- Nb8Ru [I4/mmm], (211) surface: r2SCAN workfunction 4.0 eV
- PdSbZr [Pnma, orthorhombic], (210) facet: PBEsol workfunction 4.2 eV
- BHf5Sn3 [P63/mcm, hexagonal], (10-10) facet: r2SCAN workfunction 4.4 eV
- C4RuSc3 [Immm, orthorhombic], (101) facet: r2SCAN workfunction 2.8 eV
- Cu2Te3Zr [C2/m, monoclinic], (100) facet: r2SCAN+rVV10 workfunction 4.5 eV
- B2Ta3 [P4/mbm, tetragonal], (111) facet: r2SCAN workfunction 4.6 eV
- Bi3In3Se8 [R-3m], (11-20) surface: r2SCAN+rVV10 workfunction 4.5 eV
- Hf3N [P6322], (20-21) surface: r2SCAN workfunction 3.2 eV